First-principles data

Formula & Case & Method & Remark & Binding energy relative to separate adsorbed clusters of 2 and 2 atoms (positive if bound) [eV] \\
\hline
adsorbed molybdenum cluster of 4 atoms on clean α-MoO₃(010) & lowest total energy among the structures sampled, no cluster-surface reaction & rev-vdW-DF2 & the same calculation in r2SCAN+rVV10 missed its lab check; an atom lies within the surface; includes a change of depth between the clusters; a larger cell may hold a lower, longer shape & -1.07 \\